## Sr2AgAuO4 (strontium silver gold oxide) (C2/m, No. 12), +1% equibiaxial strain in (100), other strain components zero
DFT-r2SCAN results
theoretical VBM–CBM gap: 1.02 eV

## Mg2Al2Se5 (P-3m1)
DFT-r2SCAN results
theoretical VBM–CBM gap: 1.89 eV